Computed values

Task: estimate the r²SCAN on HSE06 geometries result for Ba incorporated on the Hf sublattice next to Nb incorporated on the Hf sublattice (Ba_Hf–Nb_Hf) in monoclinic HfO2 (charge state 0, total spin 1/2, approximate point group C1) (remark: this charge is never the stable one).
Answer: integrated spin density summed over all Ba sites 0.02 electrons, integrated spin density summed over all Hf sites -0.03 electrons, integrated spin density summed over all Nb sites 0.00 electrons and integrated spin density summed over all O sites 1.00 electrons